{"compound": "orthorhombic Ag1 Ba1 Mg1", "space_group": "No. 62", "system": "(001) facet, film 17.9 angstroms in thickness", "method": "hybrid DFT (HSE06)", "remark": "doubtful: it includes the strain energy of another functional's geometry", "E_surf [J m-2]": 0.52}
{"compound": "rhombohedral Ba2 Ga1 In3 O8", "space_group": "No. 166", "method": "DFT (LDA)", "calculated bandgap energy [eV]": 1.35}
{"compound": "tetragonal Ge2 Mn2 Y1", "space_group": "No. 139", "system": "neutral germanium self-interstitial, 25-atom simulation cell, with respect to the elemental phases", "method": "PET-OMat-S (machine-learned potential)", "E_f [eV]": 3.40}
{"compound": "W", "space_group": "Im-3m", "system": "Cd substituting for W, 1 in 32", "method": "DFT (r2SCAN)", "unit cell dimension a [Å]": 3.175, "mean distance between the dopant and its 8 nearest neighbours [Å]": 2.808, "ΔV_atom/V_atom [%]": 0.401}
{"compound": "monoclinic C4 Ge1 Pb3 Si4 Sn4", "space_group": "No. 5", "method": "DFT (r2SCAN)", "mean interatomic distance between germanium and its 4 nearest neighbouring atoms [Å]": 2.605, "mean interatomic distance between lead and its 4 nearest neighbouring atoms [Å]": 2.749}
{"compound": "monoclinic Cd2 O1 Rb2 Se2", "space_group": "No. 12", "system": "(010) facet, film 8.5 angstroms in thickness", "method": "HISS", "CBM depth below vacuum [eV]": 2.49}
{"compound": "triclinic Br3 Cl3 Hg1 In1 Tl1", "space_group": "No. 1", "method": "LAK", "remark": "doubtful: it includes the strain energy of another functional's geometry", "ΔH_mix relative to TlHgInCl₆ (P312) and TlHgInBr₆ (P312) [meV/atom]": -9.468}
{"compound": "zinc-blende ZnS", "system": "magnesium on the zinc site, 1 out of 16", "method": "hybrid DFT (HSE06)", "calculated largest spacing between adjacent energy levels near the Fermi level [eV]": 3.430, "calculated E_LUMO − E_HOMO [eV]": 3.430, "expt.": "undoped ZnS (sphalerite, F-43m): band gap 3.6 eV"}
{"compound": "tetragonal Ir2 Pd1 Zn4", "space_group": "No. 139", "system": "neutral iridium vacancy, periodic cell with 28 atoms", "method": "r²SCAN+D3(BJ)-ATM+SOC", "D(E) averaged from about 0.4 eV below to about 0.4 eV above EF [states/eV per atom]": 0.298}
{"compound": "tetragonal Ag2 Ba1 Ga1 Sn1", "space_group": "No. 129", "system": "(100) facet, film 7.1 angstroms in thickness", "method": "vdW-DF3-opt2", "remark": "doubtful", "D(E) averaged from about 0.2 eV below to about 0.2 eV above EF [states/eV per atom]": 0.501}
{"compound": "hexagonal Bi1 C2 Sn1 Y4", "space_group": "No. 187", "system": "(112̄0) facet, film 7.2 angstroms in thickness", "method": "DFT (r2SCAN)", "average distance from each atom to its closest neighbor [Å]": 2.495, "slab thickness d between the centres of the outermost atoms [Å]": 6.368, "shortest nearest-neighbor distance [Å]": 2.281}
{"compound": "monoclinic Cu1 Nb2 Se6", "space_group": "No. 12", "method": "SCAN+rVV10", "calculated bandgap energy [eV]": 0.00}